Clᵢ diffusion in Fe [Im-3m] (ferromagnetic host exposed to Cl₂ at 1 bar, treated as a dilute solid solution with no compound phases) was studied in r²SCAN + harmonic transition-state theory on rescaled RPBE geometries and vibrations (remark: not checked against measurements; the small cell strains the interstitial, raising its energy; the small cell strains the saddle, raising its energy; this functional tends to overestimate metals' moments), where its log10 of the permeability in atoms/(m s) (100 °C) equals -39.5, its log10 of the permeability in atoms/(m s) (400 °C) equals -14.2 and its log10 of the permeability in atoms/(m s) (800 °C) equals -2.3.

Within RPBE on r²SCAN geometries, the Li interstitial in W [Pm-3n] (remark: not checked against measurements) is found to have a solution energy (against bulk Li) of 5.24 eV.

Within r²SCAN with semicore states, an O atom (bonded to 4 In at 2.12 to 2.21 Å) in amorphous indium gallium oxide with an atomic In:Ga ratio of 1:1 (quenched structure 5, no defects) (remark: such values missed their lab check; a learned potential made the glass) is found to have a quadrupole coupling C_Q of ¹⁷O of 1.51 MHz.

V_O in a-Ga-Zn-O (Ga:Zn = 5:1) (realization no. 5 of the 174-atom cell) was studied in r²SCAN (remark: a learned potential made the glass; not checked against measurements; corrected for the glass's own relaxation), where its long-range migration barrier from the deepest site (charge +2) equals 1.48 eV.

Within r²SCAN, a N vacancy next to C substituting for N in beta-Si₃N₄ (N sites with 3 Si ligands, mean bond length 1.73 Å, and 3 Si ligands, mean bond length 1.74 Å, net spin moment 1 μB when the charge is +1 and 0 μB when it is 0, metastable geometry at charge +1) (remark: one charge is never the lowest (negative U); such energies were too low in their lab check) is found to have a vertical emission energy if radiative (electron capture at charge +1) of 3.60 eV and a vertical photoionization energy (hole release from charge +1) of 1.39 eV.

The reaction O(surface) + 2 HF(g) → 2 F(surface) + H2O(g) on rearranged F-bearing amorphous HfO₂ surface in which 2.5 O atoms per nm² have each been replaced by 2 F (in-plane supercell area: 1.20 nm2) was studied in rev-vdW-DF2//r²SCAN+rVV10 (remark: not checked against measurements; a rebuilt layer, which a real surface needn't reach; one patch of a glass that a learned potential made; the slab may be too thin), where its mean reaction energy (from 1.7 per nm² up to this coverage) equals -1.20 eV.

Within RPBE + harmonic transition-state theory on rescaled r²SCAN geometries and vibrations, O migration by the interstitial mechanism in NbB2 [P6/mmm] (in the fastest direction, within the (001) plane, under 1 bar of O2, as if the solution stayed dilute and no compound formed) (remark: not checked against measurements; the real crystal is probably full of vacancies, unlike this ideal one) is found to have a log10 of the permeability in atoms/(m s) (100 °C) of -24.0, a log10 of the permeability in atoms/(m s) (400 °C) of -5.6 and a log10 of the permeability in atoms/(m s) (800 °C) of 3.0.

Within transition-state theory on r²SCAN+rVV10, one Kr atom in LaAlO₃ in the amorphous state (at one cell's bottleneck, in a ring of 5 Al and 5 O atoms, centred 1.62 Å from the nearest atom of the undisturbed glass, closest contact Kr to O 2.56 Å) (remark: not checked against measurements; a learned potential made the glass; bonds of the glass change; a lower path may be missing; uncertain by an order of magnitude or more; a real film may be far more permeable) is found to have a log10 of the permeability in mol/(m s Pa) (that cell's, dilute gas, 25 °C) of -90.0, a log10 of the permeability in mol/(m s Pa) (that cell's, dilute gas, 200 °C) of -62.1 and a log10 of the permeability in mol/(m s Pa) (that cell's, dilute gas, 400 °C) of -48.0.

Within GGA-PBEsol, one adsorbed Sb atom on an Mo(100) substrate is found to have a distance to the nearest Mo atom (at the easiest hop's saddle) of 2.66 Å, a height above the clean surface's outermost atom (at the easiest hop's saddle) of 2.09 Å, a Bader charge (at the easiest hop's saddle) of -0.38 e and a magnitude of its Hirshfeld spin moment (at the easiest hop's saddle) of 0.00 μB.

Within PBEsol ΔSCF on r²SCAN+rVV10 geometries, a C atom (bonded to 2 H, C and Zn, and to Al of the surface; C-C 1.57 Å, C-Zn 1.96 Å, C-surface Al 2.20 Å) of intact adsorbed ZnEt2 on AlN(0001) with 0.75 F per top-layer Al atom (surface concentration Γ = 1.00 nm⁻²) (remark: not checked against measurements; the slab has an unscreened polarization field; at best metastable, as a reacted form is lower; a bond of the surface opens) is found to have a core-level C 1s binding-energy shift (relative to C bonded to 2 H, C and Zn in gaseous ZnEt2) of 0.76 eV.

Within r²SCAN+rVV10, the band of the O-H stretch of weakly hydrogen-bonded OH bonded to Si (one mode per cell) at the reacting site before the step La-O-H* + Hf(NMe2)4 → La-O-Hf(NMe2)3* + HNMe2 (earlier: LaCp3 binds at O-H and loses Cp as CpH, then H2O replaces the grafted group's Cp with OH, releasing CpH (twice)) on alpha-cristobalite SiO₂ (101) surface carrying 4.9 × 10¹⁴ single silanols/cm² (slab model with a cell area of 1.6 nm²) (remark: other bonds also changed, which the equation doesn't show) is found to have a mean length of the stretching bonds of 0.964 Å, a Cartesian force constant between the bond's two atoms (along the bond) of 48.9 eV/Å² and a hydrogen-bond length from H to O of 2.51 Å.

Within HSE06-D3(BJ)//r²SCAN+rVV10, a neutral Pb atom on Ge's site in Ge(001)-(2×1)-H surface (1.28 nm² simulation cell) (remark: r2SCAN+rVV10 missed its lab check) is found to have a segregation energy from the ninth atomic layer to the sixth atomic layer (negative if favourable) of -0.01 eV.

Be on Ta's site in TaSi2 [P6222] (rich limits set by the pure elements or spontaneous vacancies, ignoring other compounds) was studied in PBEsol on r²SCAN geometries (remark: not checked against measurements), where its solution energy (Ta-rich, Be from bulk Be) equals 3.44 eV and its solution energy (Si-rich, Be from bulk Be) equals 1.69 eV.

Within r²SCAN, the Au interstitial in B4 C1 [Cm] (remark: the spin is unsure; a lower state may be missing; this charge state isn't settled) is found to have a local moment on the Au atom (charge +2, in its PAW sphere) of 0.15 μB and a local moment on the Au atom (charge -2, in its PAW sphere) of 0.10 μB.

Mg substituting for Ga next to F substituting for N in wurtzite GaN [P6₃mc] (q = 0, S = 1/2, approximately C1 symmetry) was studied in DD-PBE0 on HSE06 geometries (remark: this charge is never the stable one), where its net spin on all the F atoms equals 0.13 electrons, its net spin on all the Ga atoms equals 0.50 electrons, its net spin on all the Mg atoms equals 0.03 electrons and its net spin on all the N atoms equals 0.35 electrons.

Within PBEsol on HSE06 geometries, an O vacancy next to Nb substituting for Zr in baddeleyite (ZrO₂) (charge 0, spin 1/2, on the O site with 4 Zr at a mean 2.21 Å, about C1 symmetry, nucleus: Zr with 7 O at 2.05 to 2.28 Å, 3.41 Å from the atom with the most spin) (remark: hardly checked against measurements for such a metal; the isotropic part is numerically unsure by about 3 MHz; the isotropic part lacks core polarization) is found to have an isotropic ⁹¹Zr hyperfine coupling a of -9.06 MHz.

Within r²SCAN+rVV10, a neutral Sn atom on C's site in diamond(001)-(2×1):H (1.01 nm² simulation cell) (remark: this method missed its lab check; includes a rearrangement of the surface) is found to have a segregation energy from the ninth atomic layer to the sixth atomic layer (negative if favourable) of -0.09 eV.

Within rev-vdW-DF2, an ordered monolayer of the carboxylic acid C13H10O2 (R-COOH → RCOO* + ½ H2, R = biphenyl-4-yl) on pristine (111) facet of Pt (molecular coverage 3.75 nm⁻², 1 per periodic cell) (remark: not checked against measurements) is found to have a reaction energy per molecule (from the uncoated surface and the gas, negative if favourable) of -0.78 eV, a reaction energy per area (from the uncoated surface and the gas, negative if favourable) of -2.9 eV/nm² and a work function of the uncoated surface of 5.99 eV.

A suspended (10-10)-oriented film, 1.12 nm in thickness, of Mo1 P1 [P-6m2] (8-atomic-layer slab, asymmetric termination, ordered O adsorption on the P-terminated top side at a coverage of 9.7 × 10¹⁴ atoms/cm²) was studied in RPBE on rescaled r²SCAN geometries, where its density of states at the Fermi level (per atom of the conductor) equals 0.489 states/(eV atom).

N at a subsurface interstitial site of Al-terminated Al₃Ti(110) (N: 1.4 at./nm², strongest-binding site 2.15–5 Å deep) was studied in BEEF-vdW on rescaled rev-vdW-DF2 geometries (remark: the same calculation in rev-vdW-DF2 missed its lab check on pure metals), where its absorption energy (N taken from gaseous NH3 minus 3/2 H2, negative if exothermic) equals 0.13 eV and its energy relative to N on the surface equals 0.53 eV.

Within LDA, ZrO₂ in the tetragonal P42/nmc phase with 6.25% magnesium and 12.5% niobium substitution on the cation sublattice (cell and ions relaxed to zero stress, single Zr₂₆Nb₄Mg₂O₆₄ SQS cell) (remark: not checked against measurements) is found to have a shortest edge of the pseudocubic cell of 5.008 Å, a middle edge of the pseudocubic cell of 5.013 Å and a longest edge of the pseudocubic cell of 5.114 Å.

P substituting for Ti at the coincidence interface of C54 TiSi₂(001) with N-terminated TiN(111) (lowest-energy site, 1.38 nm² per solute atom, 7:19 surface-cell supercell match, 4.2° in-plane twist, strain of -3.1% and -3.6% applied to TiN, a < b < c) was studied in r²SCAN (remark: an idealized interface, with no sites tried inside the TiN), where its shortest P-Si distance from the solute equals 2.22 Å, its shortest P-Ti distance from the solute equals 2.51 Å, its shortest P-N distance from the solute equals 2.58 Å, its Bader charge of the P solute equals -1.43 e and its Voronoi volume of the P solute equals 14.9 Å³.

Within HSE06 ΔSCF on r²SCAN+rVV10 geometries, a Si atom (in Cl3Si; bonded to 3 Cl, and to O of the surface) of reacted SiCl4 (split into Cl3Si (on O) and Cl (on Zn)) on fluorinated wurtzite ZnO(10-10), with 11.9 F per nm² (coverage 0.75 per nm²) (remark: its lab check passed, but had no case like this; the surface is metastable, as it has a lower form; other products may be lower) is found to have a core-level Si 2p3/2 binding energy (from the vacuum level of the adsorbate-free surface, calibrated to one measured line) of 110.17 eV.

Interstitial H (charge 0; as unbonded H; nearest metals Ga at 2.2 Å, Ga at 2.9 Å, Ga at 3.0 Å, Ga at 3.1 Å and Ga at 3.1 Å) in amorphous indium gallium oxide with an atomic In:Ga ratio of 1:5 was studied in HSE06 (remark: not checked against measurements; a learned potential made the glass), where its energy relative to the mean of the two neighbouring charge states (positive if this form is never stable, counting only the hydride at -1) equals 1.96 eV.